Relaxed structures from a DFT study of one N2 molecule in amorphous GeS2

They can include metastable forms, forms that only their symmetry keeps from distorting, and reference structures, such as a clean host or a free molecule. Many lattices were held, and may come from another functional. Learned potentials proposed many of the starting structures, and made any amorphous part.

A cell of the film with one added N2 (34 Ge, 2 N and 68 S atoms), relaxed in r2SCAN+rVV10:
104
Lattice="14.6854 0.0583 -0.0755 0.0581 14.6414 -0.42 -0.0757 -0.42 13.9816" pbc="T T T"
Ge 13.585 11.758 -0.187
S 0.349 10.08 0.057
S 9.797 14.102 0.447
S 7.566 11.135 0.496
Ge 7.573 13.345 0.518
S 8.088 6.054 0.554
S 14.555 13.574 0.657
S 11.72 10.986 0.844
Ge 7.419 3.96 0.947
N 3.612 1.05 1.093
N 2.588 1.483 1.056
Ge 1.588 7.245 1.113
S 3.046 8.944 1.122
S 9.288 3.014 1.799
S 2.391 5.367 2.026
Ge 10.886 12.657 1.961
S 3.195 12.215 2.087
S 5.609 3.868 2.235
Ge 8.945 0.965 2.538
Ge 7.725 7.002 2.548
S 5.605 7.607 2.498
S 14.616 7.655 2.481
Ge 1.097 12.855 2.504
S 6.926 0.045 2.618
Ge 8.024 10.602 2.625
S 9.163 8.698 2.705
Ge 2.461 10.228 2.853
S 12.206 14.039 3.041
S 0.414 10.948 3.449
Ge 0.762 5.743 3.506
S 9.473 12.029 3.541
S 13.954 4.17 3.68
S 6.225 11.012 3.834
S 0.85 0.173 4.006
S 4.628 14.208 4.089
Ge 6.495 4.339 4.214
S 8.338 5.586 4.163
Ge 5.397 8.974 4.254
Ge 10.501 0.598 4.427
S 3.257 9.33 4.743
S 7.213 2.423 5.136
S 11.512 2.422 5.161
Ge 2.639 0.353 5.303
S 4.883 5.284 5.438
Ge 5.288 1.372 5.634
S 3.351 2.484 5.555
S 1.344 5.931 5.648
Ge 14.286 4.607 5.847
S 6.55 8.529 6.079
S 11.881 11.597 6.148
S 14.03 8.561 6.284
S 9.707 -0.121 6.385
S 10.3 8.276 6.401
S 12.42 5.409 6.741
Ge 6.165 6.45 6.83
Ge 12.249 9.445 6.837
S 2.227 14.144 6.882
S 0.196 2.684 6.965
Ge 11.313 1.288 7.11
S 8.156 5.614 7.391
S 4.836 11.676 7.373
S 13.202 0.159 7.518
S 5.894 0.616 7.624
S 8.685 11.086 7.715
Ge 4.304 13.841 7.688
Ge 12.543 12.809 7.848
Ge 9.628 9.143 8.303
S 3.133 10.952 8.26
S 14.575 12.044 8.51
S 10.526 2.621 8.679
Ge 11.906 4.398 8.673
S 5.338 6.635 8.896
Ge 0.64 3.383 9.028
S 2.195 5.006 9.129
S 11.674 9.6 9.152
Ge 7.525 6.358 9.384
Ge 9.216 12.348 9.43
S 11.073 13.552 9.379
S 7.476 13.744 9.576
S 10.747 5.955 9.681
Ge 12.716 7.326 9.758
S 4.111 14.022 9.918
S 1.525 1.602 10.049
S 5.1 2.927 10.015
S 8.359 8.344 9.957
S 13.58 4.136 10.129
Ge 3.566 11.886 10.266
S 0.549 9.047 10.409
Ge 0.101 11.233 10.664
Ge 3.325 4.04 10.795
S 5.36 10.754 11.012
S 8.022 5.002 11.079
Ge 6.901 12.337 11.197
S 8.911 11.37 11.447
Ge 6.104 4.063 11.631
S 12.945 11.858 11.722
S 1.885 12.092 11.725
S 1.907 2.626 11.799
S 12.398 7.764 12.086
S 4.391 5.373 12.256
Ge 14.487 8.301 12.308
S 1.055 6.441 12.949
S 6.3 13.708 12.872
S 6.745 2.481 13.091

A cell of the film with one added N2 (34 Ge, 2 N and 68 S atoms), relaxed in r2SCAN+rVV10:
104
Lattice="14.6854 0.0583 -0.0755 0.0581 14.6414 -0.42 -0.0757 -0.42 13.9816" pbc="T T T"
Ge 13.587 11.762 -0.196
S 0.344 10.081 0.065
S 9.796 14.111 0.432
S 8.029 6.061 0.52
S 7.558 11.145 0.488
Ge 7.572 13.353 0.505
S 14.556 13.579 0.644
S 11.715 10.994 0.828
Ge 7.41 3.958 0.932
N 12.034 5.669 1.026
S 3.043 8.969 1.136
Ge 1.587 7.272 1.157
N 11.288 6.126 1.712
S 9.288 3.026 1.787
Ge 10.883 12.664 1.948
S 2.395 5.401 2.077
S 3.195 12.23 2.099
S 5.605 3.848 2.226
Ge 8.951 0.976 2.525
Ge 7.729 7.01 2.526
S 5.608 7.617 2.493
Ge 1.097 12.878 2.501
S 6.928 0.06 2.603
S 14.644 7.711 2.554
Ge 8.023 10.606 2.615
S 9.17 8.706 2.673
Ge 2.457 10.249 2.873
S 12.207 14.045 3.025
S 0.411 10.98 3.466
S 9.468 12.038 3.527
Ge 0.778 5.788 3.566
S 13.967 4.213 3.723
S 6.227 11.017 3.83
S 0.864 0.213 3.973
S 8.346 5.588 4.133
S 4.628 14.237 4.069
Ge 6.5 4.343 4.196
Ge 5.399 8.979 4.251
Ge 10.51 0.608 4.417
S 3.26 9.335 4.752
S 7.219 2.436 5.135
S 11.532 2.423 5.159
Ge 2.64 0.376 5.292
S 4.887 5.293 5.414
Ge 5.293 1.386 5.63
S 3.355 2.501 5.579
S 1.37 5.942 5.708
Ge 14.3 4.628 5.893
S 6.551 8.531 6.076
S 11.873 11.594 6.122
S 13.998 8.543 6.201
S 9.716 -0.118 6.371
S 10.276 8.27 6.366
S 12.435 5.426 6.787
Ge 6.169 6.448 6.815
Ge 12.228 9.432 6.785
S 2.23 14.134 6.857
S 0.188 2.688 6.994
Ge 11.327 1.282 7.104
S 4.844 11.669 7.344
S 8.16 5.606 7.369
S 13.212 0.143 7.514
S 5.905 0.605 7.608
S 8.686 11.079 7.704
Ge 4.309 13.832 7.66
Ge 12.544 12.789 7.832
S 3.139 10.942 8.226
Ge 9.624 9.129 8.28
S 14.564 11.981 8.479
S 10.532 2.606 8.678
Ge 11.909 4.384 8.7
S 5.341 6.618 8.881
Ge 0.631 3.371 9.064
S 11.68 9.578 9.111
S 2.176 5.003 9.162
Ge 7.529 6.342 9.366
Ge 9.217 12.336 9.421
S 11.079 13.533 9.367
S 7.482 13.739 9.563
S 10.746 5.948 9.695
Ge 12.719 7.315 9.757
S 8.354 8.335 9.934
S 4.115 14.011 9.89
S 5.099 2.919 10
S 1.529 1.589 10.067
S 13.57 4.112 10.17
Ge 3.566 11.877 10.234
S 0.57 9.02 10.425
Ge 0.105 11.206 10.649
Ge 3.331 4.027 10.803
S 5.36 10.747 10.985
S 8.031 4.983 11.055
Ge 6.897 12.333 11.182
S 8.905 11.363 11.439
Ge 6.113 4.048 11.614
S 12.951 11.842 11.706
S 1.885 12.089 11.692
S 1.93 2.604 11.818
S 12.392 7.775 12.082
S 4.408 5.361 12.254
Ge 14.484 8.292 12.323
S 6.292 13.706 12.858
S 1.028 6.43 13.004
S 6.765 2.47 13.074

A cell of the film with one added N2 (34 Ge, 2 N and 68 S atoms), relaxed in r2SCAN+rVV10:
104
Lattice="14.6854 0.0583 -0.0755 0.0581 14.6414 -0.42 -0.0757 -0.42 13.9816" pbc="T T T"
Ge 13.575 11.761 -0.203
S 0.339 10.084 0.054
S 9.798 14.114 0.44
S 7.569 11.141 0.488
Ge 7.577 13.35 0.506
S 8.111 6.065 0.554
S 14.545 13.577 0.638
S 11.707 10.993 0.828
Ge 7.436 3.972 0.944
Ge 1.548 7.244 1.125
S 3.02 8.931 1.127
S 9.293 3.025 1.822
S 2.347 5.365 2.038
Ge 10.885 12.665 1.952
S 3.188 12.211 2.072
S 5.612 3.887 2.216
Ge 8.946 0.97 2.539
Ge 7.728 7.016 2.543
S 5.607 7.62 2.486
S 14.581 7.67 2.495
Ge 1.094 12.864 2.483
S 6.925 0.052 2.605
Ge 8.022 10.612 2.619
S 9.166 8.712 2.707
Ge 2.448 10.232 2.852
S 12.205 14.044 3.037
S 0.405 10.966 3.449
Ge 0.719 5.751 3.516
S 9.469 12.043 3.531
S 13.9 4.188 3.694
S 6.221 11.021 3.827
S 0.858 0.197 3.961
S 4.619 14.232 4.057
Ge 6.487 4.354 4.202
S 8.331 5.6 4.162
Ge 5.393 8.982 4.246
Ge 10.498 0.597 4.43
S 3.253 9.336 4.739
S 7.202 2.437 5.125
S 11.504 2.421 5.171
Ge 2.63 0.364 5.283
S 4.873 5.294 5.426
Ge 5.277 1.385 5.617
S 3.337 2.492 5.568
S 1.326 5.92 5.654
Ge 14.26 4.608 5.861
S 6.539 8.534 6.075
S 11.864 11.591 6.126
S 13.986 8.539 6.215
S 9.704 -0.126 6.386
S 10.265 8.267 6.383
S 12.406 5.411 6.776
Ge 6.155 6.454 6.824
Ge 12.218 9.431 6.796
S 2.219 14.121 6.846
S 0.172 2.677 6.967
Ge 11.314 1.278 7.116
S 4.835 11.665 7.349
S 8.144 5.611 7.387
S 13.201 0.14 7.51
S 5.889 0.605 7.597
S 8.674 11.082 7.706
Ge 4.298 13.83 7.655
Ge 12.535 12.79 7.832
S 3.131 10.94 8.234
Ge 9.612 9.135 8.291
S 14.558 11.993 8.48
S 10.533 2.597 8.702
Ge 11.903 4.381 8.701
S 5.327 6.632 8.89
Ge 0.636 3.362 9.032
S 2.204 4.972 9.128
S 11.668 9.585 9.121
Ge 7.513 6.355 9.38
Ge 9.207 12.343 9.42
S 11.072 13.535 9.368
S 7.471 13.744 9.561
S 10.742 5.942 9.703
Ge 12.703 7.321 9.761
S 4.105 14.014 9.885
S 1.516 1.572 10.039
S 5.123 2.905 10.011
S 8.353 8.34 9.952
S 13.587 4.124 10.147
Ge 3.557 11.882 10.239
S 0.552 9.03 10.415
Ge 0.094 11.216 10.647
Ge 3.336 4.001 10.79
S 5.35 10.756 10.998
S 8.022 5.009 11.078
Ge 6.89 12.341 11.184
S 8.899 11.372 11.439
Ge 6.115 4.049 11.629
S 12.938 11.848 11.702
S 1.873 12.096 11.694
S 1.92 2.584 11.792
S 12.375 7.789 12.084
S 4.387 5.337 12.258
Ge 14.471 8.299 12.313
S 6.296 13.712 12.863
S 1.017 6.43 12.962
S 6.794 2.481 13.087
N 11.236 4.055 13.053
N 12.068 4.36 13.725

A cell of the film with one added N2 (34 Ge, 2 N and 68 S atoms), relaxed in r2SCAN+rVV10:
104
Lattice="14.6854 0.0583 -0.0755 0.0581 14.6414 -0.42 -0.0757 -0.42 13.9816" pbc="T T T"
Ge 13.597 11.775 -0.201
S 0.354 10.092 0.048
S 9.811 14.119 0.445
S 8.135 6.059 0.549
S 7.6 11.132 0.491
Ge 7.596 13.341 0.518
S 14.572 13.588 0.643
S 11.731 11.003 0.828
Ge 7.455 3.97 0.94
Ge 1.555 7.255 1.131
S 3.032 8.937 1.134
S 9.301 3.023 1.842
Ge 10.906 12.67 1.954
S 2.358 5.383 2.052
S 3.205 12.214 2.086
S 5.626 3.884 2.205
Ge 8.955 0.966 2.549
Ge 7.754 7.016 2.534
S 5.634 7.63 2.468
S 14.575 7.67 2.493
Ge 1.11 12.868 2.494
S 6.94 0.035 2.622
Ge 8.057 10.601 2.622
S 9.206 8.702 2.69
Ge 2.462 10.235 2.86
S 12.224 14.05 3.04
Ge 0.73 5.767 3.53
S 0.418 10.969 3.453
S 9.496 12.038 3.535
S 13.928 4.19 3.712
S 6.256 11.014 3.831
S 0.871 0.2 3.974
S 4.631 14.23 4.075
Ge 6.498 4.35 4.192
S 8.339 5.602 4.161
Ge 5.414 8.978 4.239
Ge 10.515 0.598 4.434
S 3.275 9.334 4.74
S 7.213 2.439 5.127
S 11.516 2.426 5.17
Ge 2.642 0.369 5.296
S 4.878 5.295 5.405
Ge 5.291 1.386 5.63
S 3.352 2.496 5.576
S 1.331 5.946 5.67
Ge 14.274 4.622 5.878
S 6.551 8.524 6.072
S 11.87 11.611 6.146
S 13.998 8.564 6.261
S 9.714 -0.119 6.388
S 10.275 8.288 6.392
S 12.408 5.423 6.772
Ge 6.154 6.445 6.816
Ge 12.223 9.454 6.825
S 2.229 14.133 6.861
S 0.186 2.693 6.985
Ge 11.314 1.294 7.119
S 8.143 5.606 7.385
S 4.845 11.672 7.351
S 13.204 0.167 7.53
S 5.904 0.609 7.61
S 8.675 11.103 7.714
Ge 4.309 13.836 7.665
Ge 12.542 12.813 7.849
S 3.142 10.944 8.235
Ge 9.605 9.151 8.296
S 14.569 12.024 8.492
S 10.509 2.625 8.681
Ge 11.889 4.401 8.695
S 5.317 6.62 8.879
Ge 0.621 3.366 9.06
S 11.654 9.603 9.144
S 2.188 4.975 9.175
Ge 7.503 6.356 9.374
Ge 9.217 12.359 9.43
S 11.076 13.559 9.381
S 7.481 13.76 9.585
S 10.729 5.956 9.704
Ge 12.695 7.334 9.764
S 8.329 8.35 9.941
S 4.111 14.018 9.894
S 5.106 2.897 10.028
S 1.494 1.57 10.064
S 13.561 4.13 10.155
Ge 3.569 11.883 10.241
S 0.546 9.038 10.407
Ge 0.104 11.226 10.651
Ge 3.323 3.988 10.825
S 5.364 10.757 10.996
S 8.01 5.013 11.074
Ge 6.902 12.342 11.196
S 8.911 11.373 11.443
Ge 6.112 4.041 11.636
S 12.954 11.871 11.709
S 1.89 12.087 11.702
S 1.905 2.568 11.822
S 12.383 7.786 12.089
N 10.988 2.137 12.278
S 4.388 5.322 12.286
Ge 14.478 8.306 12.309
N 10.64 3.145 12.594
S 6.305 13.704 12.882
S 1.032 6.442 12.966
S 6.823 2.474 13.083

A cell of the film with one added N2 (34 Ge, 2 N and 68 S atoms), relaxed in r2SCAN+rVV10:
104
Lattice="14.6854 0.0583 -0.0755 0.0581 14.6414 -0.42 -0.0757 -0.42 13.9816" pbc="T T T"
Ge 13.609 11.704 -0.207
S 0.368 10.023 0.044
S 9.813 14.05 0.428
S 8.132 6.008 0.546
S 7.576 11.08 0.493
Ge 7.591 13.289 0.513
S 14.584 13.519 0.629
N 3.521 1.555 0.68
S 11.738 10.936 0.82
Ge 7.463 3.914 0.938
N 3.097 0.615 1.098
Ge 1.585 7.185 1.112
S 3.056 8.87 1.114
S 9.326 2.968 1.804
Ge 10.91 12.607 1.94
S 2.381 5.305 2.029
S 3.227 12.141 2.069
S 5.644 3.828 2.215
Ge 8.975 0.915 2.524
Ge 7.764 6.958 2.538
S 5.643 7.56 2.481
S 14.614 7.61 2.481
Ge 1.133 12.802 2.474
S 6.948 0.005 2.603
Ge 8.052 10.546 2.619
S 9.206 8.651 2.692
Ge 2.479 10.165 2.842
S 12.232 13.986 3.021
S 0.436 10.903 3.43
Ge 0.759 5.7 3.512
S 9.495 11.985 3.522
S 13.941 4.137 3.689
S 6.257 10.954 3.837
S 0.871 0.119 3.978
S 4.643 14.164 4.054
Ge 6.523 4.291 4.198
S 8.365 5.542 4.159
Ge 5.42 8.915 4.244
Ge 10.529 0.542 4.415
S 3.278 9.263 4.73
S 7.232 2.373 5.121
S 11.539 2.363 5.156
Ge 2.654 0.301 5.28
S 4.902 5.228 5.416
S 3.364 2.431 5.547
Ge 5.304 1.321 5.608
S 1.357 5.877 5.652
Ge 14.292 4.561 5.856
S 9.789 14.462 5.949
S 6.56 8.468 6.078
S 11.878 11.543 6.135
S 14.004 8.493 6.209
S 10.283 8.217 6.384
S 12.435 5.365 6.765
Ge 6.175 6.387 6.822
Ge 12.236 9.381 6.8
S 2.246 14.069 6.849
S 0.199 2.626 6.955
Ge 11.334 1.228 7.104
S 4.86 11.613 7.349
S 8.165 5.549 7.387
S 13.219 0.095 7.519
S 5.912 0.554 7.594
S 8.689 11.027 7.714
Ge 4.324 13.778 7.658
Ge 12.551 12.743 7.839
S 3.154 10.889 8.23
Ge 9.629 9.079 8.295
S 14.576 11.945 8.478
S 10.535 2.555 8.673
Ge 11.918 4.329 8.684
S 5.343 6.566 8.886
Ge 0.648 3.305 9.024
S 2.212 4.919 9.136
S 11.686 9.53 9.124
Ge 7.529 6.294 9.378
Ge 9.224 12.29 9.426
S 11.085 13.489 9.373
S 7.486 13.688 9.569
S 10.758 5.887 9.691
Ge 12.722 7.26 9.754
S 4.128 13.962 9.889
S 1.53 1.513 10.024
S 5.125 2.841 10.016
S 8.368 8.279 9.953
S 13.593 4.053 10.136
Ge 3.579 11.828 10.237
S 0.58 8.978 10.403
Ge 0.116 11.162 10.642
Ge 3.341 3.941 10.797
S 5.368 10.697 10.998
S 8.029 4.943 11.074
Ge 6.908 12.281 11.19
S 8.918 11.315 11.444
Ge 6.123 3.983 11.631
S 12.962 11.791 11.701
S 1.894 12.046 11.691
S 1.919 2.517 11.783
S 12.406 7.723 12.076
S 4.399 5.271 12.266
Ge 14.501 8.24 12.299
S 6.31 13.65 12.869
S 1.048 6.37 12.95
S 6.816 2.418 13.085

A cell of the film with one added N2 (34 Ge, 2 N and 68 S atoms), relaxed in r2SCAN+rVV10:
104
Lattice="14.6854 0.0583 -0.0755 0.0581 14.6414 -0.42 -0.0757 -0.42 13.9816" pbc="T T T"
Ge 13.534 11.844 -0.186
S 0.305 10.175 0.078
S 7.506 11.293 0.542
Ge 7.555 13.496 0.547
S 9.786 14.23 0.47
S 8.109 6.159 0.619
S 14.499 13.669 0.641
S 11.661 11.084 0.847
Ge 7.453 4.064 1.005
S 3.002 9.04 1.146
Ge 1.539 7.346 1.158
S 9.316 3.15 1.898
Ge 10.851 12.757 1.98
S 2.342 5.474 2.084
S 3.15 12.316 2.079
S 5.61 3.98 2.252
S 14.576 7.777 2.534
Ge 1.054 12.968 2.486
S 6.919 0.218 2.631
Ge 8.96 1.087 2.576
Ge 7.695 7.118 2.596
S 5.566 7.693 2.561
S 9.123 8.825 2.73
Ge 7.975 10.723 2.661
Ge 2.417 10.339 2.87
S 12.188 14.112 3.076
S 0.372 11.073 3.461
Ge 0.715 5.864 3.563
S 9.428 12.154 3.562
S 13.886 4.307 3.719
S 6.182 11.11 3.887
S 0.825 0.308 3.952
S 4.587 14.354 4.012
Ge 6.461 4.454 4.248
S 8.298 5.714 4.226
Ge 5.351 9.071 4.304
Ge 10.495 0.682 4.468
S 3.205 9.438 4.763
S 7.171 2.54 5.176
S 11.504 2.505 5.204
Ge 2.599 0.451 5.273
S 4.828 5.374 5.464
Ge 5.244 1.472 5.625
S 3.298 2.572 5.62
S 1.301 6.02 5.708
Ge 14.227 4.712 5.89
S 6.459 8.623 6.159
S 13.948 8.635 6.249
S 11.812 11.677 6.155
S 9.684 -0.029 6.42
S 10.223 8.357 6.401
S 12.364 5.508 6.792
Ge 12.175 9.52 6.827
S 2.188 14.135 6.799
Ge 6.091 6.53 6.883
S 0.114 2.758 6.968
Ge 11.299 1.369 7.149
S 8.083 5.692 7.444
S 4.807 11.715 7.386
S 13.177 0.218 7.544
S 5.863 0.638 7.58
Ge 4.258 13.882 7.642
S 8.623 11.173 7.733
Ge 12.492 12.872 7.86
Ge 9.562 9.22 8.307
S 3.093 11.007 8.264
S 14.511 12.058 8.495
S 10.518 2.688 8.733
Ge 11.873 4.482 8.722
Ge 0.588 3.398 9.044
S 5.263 6.693 8.952
S 11.613 9.677 9.147
S 2.233 4.922 9.152
Ge 7.451 6.438 9.436
Ge 9.161 12.436 9.445
S 11.031 13.622 9.394
S 7.438 13.855 9.587
S 10.704 6.03 9.733
Ge 12.663 7.419 9.78
S 4.052 14.113 9.867
S 1.381 1.547 10.009
S 8.294 8.437 9.963
S 5.169 2.9 10.052
S 13.572 4.245 10.153
Ge 3.501 11.991 10.251
S 0.536 9.117 10.443
Ge 0.051 11.299 10.666
Ge 3.322 3.907 10.813
S 5.299 10.894 11.031
S 7.967 5.102 11.14
Ge 6.85 12.466 11.219
S 8.847 11.474 11.469
Ge 6.095 4.068 11.691
S 12.889 11.916 11.718
S 1.818 12.21 11.706
S 1.884 2.491 11.773
S 12.355 7.87 12.107
N 6.076 7.895 12.209
Ge 14.45 8.385 12.336
S 4.287 5.222 12.351
S 6.267 13.84 12.898
S 0.996 6.518 13
S 6.872 2.544 13.148
N 6.206 8.206 13.27

A cell of the film with one added N2 (34 Ge, 2 N and 68 S atoms), relaxed in r2SCAN+rVV10:
104
Lattice="13.7177 0.3392 -0.3942 0.3244 13.7285 0.0822 -0.3886 0.0841 14.7193" pbc="T T T"
S 10.055 8.076 0.099
S 12.772 10.082 0.071
S 13.073 2.533 0.154
S 2.187 10.732 0.219
Ge 4.954 7.474 0.401
S 2.899 6.561 0.624
S 6.868 6.393 0.734
S 10.316 4.473 0.906
Ge 8.659 13.206 0.937
Ge 8.632 3.067 1.218
S 13.029 6.638 1.285
S 9.385 11.198 1.34
S 2.521 0.4 1.411
S 9.923 1.055 1.414
S 4.481 3.457 1.431
Ge 11.889 8.569 1.361
S 6.467 0.437 1.622
S 5.168 9.23 1.757
S 13.251 13.004 2.133
Ge 0.447 1.032 2.302
Ge 3.386 5.192 2.285
S 11.169 3.921 2.68
S 7.614 3.673 3.094
S 9.289 6.833 3.346
Ge 11.613 13.793 3.286
S 1.625 4.35 3.377
S 11.789 9.297 3.468
Ge 0.384 6.181 3.635
S 4.869 6.151 3.667
Ge 6.393 0.291 3.836
Ge 9.432 4.7 3.915
S 1.568 8.016 4.125
S 4.574 1.518 4.165
S 6.176 11.892 4.203
S 10.468 12.131 4.212
Ge 11.047 7.496 4.548
S 11.859 1.697 4.617
S 12.731 6.078 4.963
Ge 3.547 7.413 4.985
S 8.05 1.101 5.103
S 3.994 9.662 5.208
Ge 9.428 13.03 5.966
S 9.657 4.391 6.108
S 6.813 6.875 6.236
S 0.224 12.056 6.264
Ge 12.377 0.408 6.376
Ge 4.629 1.763 6.366
Ge 6.21 11.859 6.413
S 10.194 8.078 6.524
S 2.469 2.206 6.651
S 6.092 3.446 6.804
S 3.313 6.272 6.894
Ge 8.852 6.329 6.944
S 4.828 10.151 7.03
S 8.315 11.417 7.038
Ge 5.38 5.51 7.315
S 10.833 13.632 7.557
S 5.844 13.777 7.599
S 13.309 1.696 7.934
Ge 0.96 11.549 8.313
Ge 1.809 1.055 8.444
S 1.494 9.393 8.423
S 2.804 12.691 8.779
S 13.397 5.012 8.993
S 10.363 3.143 9.118
S 9.059 6.317 9.159
S 5.371 5.919 9.514
S 12.026 8.436 9.51
S 13.141 11.953 9.559
N 6.307 10.55 9.87
S 2.656 2.324 10.044
Ge 0.03 9.486 10.12
Ge 7.379 5.242 10.209
S 7.131 3.023 10.406
Ge 12.034 3.902 10.371
Ge 13.027 6.672 10.432
N 6.64 9.721 10.534
S 9.425 13.722 10.481
Ge 9.187 2.205 10.741
S 12.966 2.05 11.179
S 1.317 7.018 11.578
S 11.661 5.569 11.824
S 0.922 8.973 12.098
Ge 2.296 1.635 12.157
S 7.89 6.202 12.18
S 9.619 10.679 12.25
Ge 9.806 12.891 12.513
S 1.652 13.393 12.559
S 4.518 5.17 12.716
S 9.886 2.809 12.762
S 4.325 1.629 13.112
Ge 11.821 1.723 13.094
Ge 11.302 9.017 13.067
S 1.514 3.449 13.236
S 4.348 8.644 13.195
S 11.794 13.24 13.401
S 7.912 13.572 13.493
Ge 6.515 5.217 13.626
Ge 3.597 3.552 13.971
S 6.945 3.071 14.146
S 4.747 12.251 14.102
Ge 8.163 10.041 14.232
Ge 2.601 12.861 14.525
Ge 3.937 10.295 14.651

A cell of the film with one added N2 (34 Ge, 2 N and 68 S atoms), relaxed in r2SCAN+rVV10:
104
Lattice="13.7177 0.3392 -0.3942 0.3244 13.7285 0.0822 -0.3886 0.0841 14.7193" pbc="T T T"
S 13.069 2.544 0.147
S 10.066 8.08 0.103
S 12.784 10.091 0.09
S 2.196 10.741 0.24
Ge 4.957 7.485 0.389
S 2.902 6.572 0.617
S 6.871 6.4 0.722
S 10.314 4.481 0.898
Ge 8.663 13.207 0.936
Ge 8.631 3.075 1.21
S 13.033 6.641 1.288
S 9.392 11.201 1.341
S 2.516 0.419 1.417
S 9.923 1.063 1.409
S 4.487 3.469 1.427
Ge 11.894 8.573 1.371
S 6.467 0.433 1.619
S 5.179 9.236 1.748
S 13.254 13.026 2.136
Ge 0.443 1.057 2.303
Ge 3.394 5.207 2.281
S 11.169 3.926 2.67
S 7.612 3.679 3.086
S 9.293 6.835 3.345
Ge 11.611 13.812 3.285
S 1.637 4.358 3.374
S 11.79 9.299 3.478
Ge 0.389 6.184 3.635
S 4.876 6.173 3.659
Ge 6.386 0.286 3.832
Ge 9.432 4.701 3.909
S 1.569 8.021 4.122
S 4.566 1.51 4.16
S 6.17 11.887 4.208
S 10.47 12.146 4.21
Ge 11.051 7.493 4.55
S 11.854 1.717 4.615
S 12.736 6.074 4.961
Ge 3.548 7.421 4.987
S 8.039 1.106 5.097
S 3.956 9.674 5.257
Ge 9.426 13.042 5.963
S 9.66 4.387 6.101
S 6.815 6.871 6.229
S 0.215 12.072 6.256
Ge 12.373 0.427 6.372
Ge 4.629 1.765 6.359
Ge 6.213 11.859 6.418
S 10.197 8.072 6.526
S 2.471 2.215 6.651
S 6.096 3.444 6.787
S 3.311 6.257 6.882
Ge 8.853 6.324 6.939
S 8.32 11.429 7.04
S 4.852 10.141 7.053
Ge 5.381 5.505 7.305
S 10.828 13.655 7.551
S 5.837 13.782 7.598
S 13.31 1.711 7.93
Ge 0.947 11.556 8.304
Ge 1.807 1.06 8.44
S 1.473 9.398 8.414
S 2.796 12.692 8.766
S 13.397 5.029 9.007
S 10.366 3.143 9.116
S 9.058 6.307 9.152
S 5.367 5.903 9.505
S 12.012 8.448 9.519
S 13.129 11.967 9.55
N 6.133 11.081 9.925
S 2.657 2.322 10.044
Ge 0.016 9.5 10.117
Ge 7.376 5.232 10.199
S 7.132 3.012 10.398
Ge 12.031 3.911 10.374
Ge 13.012 6.686 10.448
S 9.429 13.715 10.478
Ge 9.189 2.199 10.736
N 6.358 11.088 11.015
S 12.967 2.058 11.178
S 1.296 7.04 11.609
S 11.646 5.572 11.829
S 0.904 9.003 12.1
Ge 2.292 1.641 12.158
S 7.885 6.202 12.167
S 9.642 10.67 12.252
Ge 9.812 12.885 12.511
S 1.649 13.399 12.568
S 4.515 5.176 12.71
S 9.883 2.802 12.758
S 4.323 1.637 13.11
Ge 11.823 1.723 13.09
Ge 11.328 9.021 13.082
S 1.512 3.456 13.236
S 4.349 8.661 13.185
S 11.801 13.239 13.395
S 7.917 13.565 13.49
Ge 6.514 5.22 13.617
Ge 3.596 3.56 13.969
S 6.945 3.074 14.139
S 4.744 12.271 14.107
Ge 8.173 10.042 14.23
Ge 2.599 12.872 14.536
Ge 3.945 10.309 14.648

A cell of the film with one added N2 (34 Ge, 2 N and 68 S atoms), relaxed in r2SCAN+rVV10:
104
Lattice="13.7177 0.3392 -0.3942 0.3244 13.7285 0.0822 -0.3886 0.0841 14.7193" pbc="T T T"
S 12.748 10.14 0.113
S 13.075 2.556 0.156
S 10.046 8.111 0.17
S 2.19 10.74 0.187
Ge 4.957 7.484 0.361
S 2.901 6.579 0.597
S 6.864 6.402 0.722
S 10.331 4.503 0.911
Ge 8.647 13.244 0.943
Ge 8.638 3.103 1.219
S 13.044 6.711 1.331
S 2.501 0.427 1.364
S 9.921 1.087 1.417
S 4.458 3.443 1.378
Ge 11.883 8.629 1.418
S 9.349 11.231 1.367
S 6.465 0.525 1.589
S 5.198 9.246 1.701
Ge 3.377 5.181 2.237
S 13.224 13.028 2.155
Ge 0.44 1.049 2.3
S 11.19 3.938 2.678
S 7.628 3.717 3.097
Ge 11.584 13.828 3.299
S 1.617 4.391 3.368
S 9.323 6.849 3.379
S 11.798 9.341 3.531
S 4.891 6.081 3.617
Ge 0.419 6.251 3.667
Ge 6.369 0.382 3.8
Ge 9.463 4.711 3.929
N 2.641 11.601 4.032
S 4.532 1.581 4.118
S 1.679 8.062 4.103
S 6.236 11.962 4.107
S 10.421 12.173 4.22
S 11.84 1.717 4.639
Ge 11.073 7.519 4.59
N 2.941 12.32 4.828
Ge 3.617 7.35 4.948
S 12.779 6.125 4.996
S 4.857 9.248 4.967
S 8.002 1.155 5.111
S 13.72 12.318 5.949
Ge 9.341 13.056 5.961
S 9.717 4.36 6.113
S 6.864 6.8 6.226
Ge 4.536 1.778 6.323
Ge 6.118 11.897 6.319
Ge 12.268 0.415 6.413
S 2.368 2.181 6.588
S 10.213 8.055 6.573
S 6.031 3.391 6.875
S 3.335 6.268 6.878
S 4.758 10.165 6.851
Ge 8.89 6.281 6.971
S 8.208 11.433 7
Ge 5.397 5.494 7.326
S 5.73 13.768 7.541
S 10.703 13.696 7.575
S 13.249 1.677 7.96
Ge 1.751 1.041 8.404
Ge 0.851 11.539 8.357
S 1.42 9.393 8.47
S 2.721 12.668 8.733
S 13.367 5.015 8.999
S 10.35 3.134 9.137
S 9.086 6.295 9.183
S 5.392 5.932 9.517
S 11.977 8.436 9.588
S 13.08 11.95 9.645
S 2.645 2.305 9.981
Ge 7.391 5.239 10.22
Ge -0.018 9.485 10.19
S 7.125 3.023 10.431
Ge 12.022 3.896 10.387
Ge 13.008 6.663 10.456
S 9.431 13.717 10.506
Ge 9.179 2.198 10.765
S 12.955 2.04 11.185
S 1.312 7.005 11.566
S 11.667 5.548 11.858
Ge 2.309 1.625 12.101
S 0.914 8.944 12.14
S 7.899 6.213 12.184
S 9.616 10.677 12.279
Ge 9.808 12.89 12.539
S 1.674 13.381 12.51
S 4.523 5.187 12.694
S 9.884 2.811 12.78
S 4.343 1.638 13.049
Ge 11.82 1.728 13.106
Ge 11.296 9.03 13.126
S 1.516 3.436 13.177
S 4.354 8.656 13.154
S 11.794 13.248 13.43
S 7.913 13.589 13.497
Ge 6.517 5.228 13.617
Ge 3.597 3.55 13.916
S 6.952 3.09 14.146
S 4.753 12.274 14.101
Ge 8.15 10.055 14.261
Ge 2.599 12.871 14.494
Ge 3.94 10.31 14.609
